DFT results

A sheet of CrSBr (space group Pmmn) (2 layers) was studied in HSE06, where its CBM depth below vacuum equals 5.15 eV.